Task: estimate the DFT (r2SCAN) result for Cl6 Cr1 In1 [C2].
Answer: maximum atomic magnetic moment μ_max 2.70 μB, spontaneous magnetization 0.00 T and energy gain of the FM state over the most stable alternative spin configuration -2 meV per magnetic atom

Task: estimate the r2SCAN+U result for Cu1 O6 S2 Sr1 [C2/c].
Answer: maximum atomic magnetic moment μ_max 0.72 μB, spontaneous magnetization 0.00 T and energy gain of the FM state over the most stable alternative spin configuration -2 meV per magnetic atom

Task: estimate the DFT (r2SCAN) result for Ti3Cu3O [Fd-3m].
Answer: maximum atomic magnetic moment μ_max 0.26 μB, spontaneous magnetization 0.19 T, magnitude of the spin polarization at the Fermi level 11 % and energy gain of the FM state over the most stable alternative spin configuration 12 meV per magnetic atom

Q: What does DFT (r2SCAN) give for Bi1 O6 Ru1 Ti1 [P312]?
A: The maximum atomic magnetic moment μ_max is 1.54 μB, the spontaneous magnetization is 0.00 T and the energy gain of the FM state over the most stable alternative spin configuration is -36 meV per magnetic atom.

Task: estimate the DFT (r2SCAN) result for Ge1 Sc1 Ta1 [I4/mmm] (remark: the magnetic order is undecided).
Answer: maximum atomic magnetic moment μ_max 0.18 μB, spontaneous magnetization 0.00 T, magnitude of the spin polarization at the Fermi level 0.00 % and energy gain of the FM state over the most stable alternative spin configuration -3 meV per magnetic atom

Q: What does DFT (r2SCAN) give for Rh1 Sc3 Si3 [Pnma] (remark: the magnetic order is undecided)?
A: The maximum atomic magnetic moment μ_max is 0.06 μB, the spontaneous magnetization is 0.02 T and the magnitude of the spin polarization at the Fermi level is 18 %.

Q: What does DFT (r2SCAN) give for Al5 Mn3 [I4/mmm]?
A: The maximum atomic magnetic moment μ_max is 3.16 μB, the spontaneous magnetization is 0.29 T, the magnitude of the spin polarization at the Fermi level is 24 % and the energy gain of the FM state over the most stable alternative spin configuration is -41 meV per magnetic atom.

Q: What does DFT (r2SCAN) give for CsCl-type CoBe?
A: The maximum atomic magnetic moment μ_max is 0.51 μB, the spontaneous magnetization is 0.31 T, the magnitude of the spin polarization at the Fermi level is 64 % and the energy gain of the FM state over the most stable alternative spin configuration is 13 meV per magnetic atom.